First-principles data

We ran r²SCAN on r²SCAN+rVV10 geometries on a surface Zn atom (bonded to 3 F and O, and to Cl of the adsorbate; 1.4 Å below the adsorbate-free surface's top heavy atom; Zn-F 1.93 to 2.13 Å, Zn-O 2.05 Å, Zn-adsorbate Cl 2.30 Å) beside reacted HfCl4 (split into Cl3Hf (on F, O and Zn) and Cl (on Zn)) on fluorinated wurtzite ZnO(10-10), with 11.9 F per nm² (coverage 0.75 per nm²) (remark: the surface is metastable, as it has a lower form; other products may be lower) and found that its ground-state QTAIM charge of Zn is 1.38 e and its Zn Bader charge (core-hole state, incl. hole charge) is 1.96 e. When a pair made of an O interstitial and a Ga-on-Zn antisite in InGaZnO4 (space group P2/m) (Ga and Zn ordered in rows, charge -1, on the O site with 2 Ga at 1.89 to 1.90 Å and 2 Zn at 1.99 to 2.34 Å, atom: Zn with 6 O at 1.99 to 2.25 Å, 2.0 Å from the defect) is calculated with r2SCAN, the Zn Bader charge q (ground state) is 1.37 e and the shift in the QTAIM atomic charge of Zn from its value in the defect-free crystal is 0.04 e.